Simulation summary

HSE06 on r2SCAN geometries gives an H atom (neighbours Zn at 1.73 Å (which has 5 O), Zn at 2.03 Å (4 O); nearest O at 2.48 and 2.75 Å; H at 1.59 Å) at two interstitial H from a split H2 (charge 0; as one H on metal and a hydroxyl; the metals nearest to either H are Zn at 1.7 Å, Zn at 2.0 Å, In at 2.5 Å, In at 2.6 Å and In at 2.6 Å) in amorphous InGaZnO_x (In/Ga/Zn molar ratio 5/1/3) (remark: such values missed their lab check, which had only other elements; a learned potential made the glass) a C_Q(²H) of 0.039 MHz and an asymmetry parameter of the nuclear quadrupole interaction of 0.38.
HSE06 on r2SCAN geometries gives an H atom (of a hydroxyl; nearest O at 0.985 and 2.55 Å; its O has Zn at 1.99 Å (which has 4 O), Zn at 2.02 Å (5 O), Zn at 2.08 Å (4 O)) at interstitial H (charge -1; as a hydroxyl; nearest metals In at 2.2 Å, Zn at 2.3 Å, Zn at 2.3 Å, Zn at 2.5 Å and Zn at 2.8 Å) in amorphous In-Zn oxide (In:Zn = 1:1) (remark: such values missed their lab check, which had only other elements; a learned potential made the glass; it may ionize in a larger cell; metals trap two of the electrons, and in HSE06 such forms are almost never as stable as charge +1) a C_Q(²H) of 0.248 MHz and an asymmetry parameter of the nuclear quadrupole interaction of 0.02.
LAK on r2SCAN geometries gives an H atom (neighbours Zn at 1.67 Å (which has 2 O), Ga at 1.79 Å (4 O); nearest O at 2.55 and 2.56 Å) at an O vacancy with one H 2.5 Å away (charge -1; as H on metal; the missing O was bonded to 1 Ga and 3 Zn; the metals nearest to the vacant site are Ga at 1.6 Å, Zn at 1.6 Å, Zn at 1.7 Å, Zn at 2.5 Å and Ga at 3.2 Å) in amorphous Ga-Zn mixed oxide with a molar Ga-to-Zn ratio of 1:5 (remark: such values missed their lab check, which had only other elements; a learned potential made the glass; metals trap two of the electrons, and in HSE06 such forms are almost never as stable as charge +1) a C_Q(²H) of 0.071 MHz and an asymmetry parameter of the nuclear quadrupole interaction of 0.24.
LAK on r2SCAN geometries predicts that an H atom (neighbours Ga at 1.76 Å (which has 5 O), In at 1.88 Å (4 O); nearest O at 2.47 and 2.50 Å) at interstitial H (charge -1; as H on metal; nearest metals Ga at 1.8 Å, In at 1.9 Å, Zn at 3.0 Å, In at 3.4 Å and In at 3.4 Å) in amorphous InGaZnO_x (In/Ga/Zn molar ratio 3/1/1) (remark: such values missed their lab check, which had only other elements; a learned potential made the glass; usually not the lowest form at this charge) has a C_Q(²H) of 0.063 MHz and an asymmetry parameter of the nuclear quadrupole interaction of 0.23.